Task: estimate the rev-vdW-DF2 result for CH2C(CH2)NH2 on Al-terminated θ-CuAl2(001).
Answer: nearest surface Al distance from adsorbate C 2.13 Å, carbon–carbon bond length in the adsorbate 1.44 Å and d_C–N of the adsorbed species 1.35 Å